Calculated properties

Task: estimate the PBE+D3(BJ) result for trigonal zirconium titanium chloride (ZrTiCl$_{6}$) in P$\bar{3}$1m, no. 162.
Answer: a-axis length 6.266 Å and unit-cell edge length c 5.878 Å